First-principles data

At the r2SCAN+rVV10 level, Mg3BiSb [P21/m] shows a single-crystal elastic constant C11 of 52.5 GPa, a single-crystal elastic constant C12 of 21.5 GPa, a single-crystal elastic constant C13 of 13.5 GPa, a single-crystal elastic constant C22 of 71.5 GPa, a single-crystal elastic constant C23 of 15.0 GPa and a single-crystal elastic constant C33 of 48.1 GPa. According to DFT (r2SCAN), Hf2Zr3In3 [Immm, No. 71] has an indium 5p occupation number per atom of 2.3 and a barycentre of the filled part of the In 5p band referenced to the Fermi energy of -2.50 eV.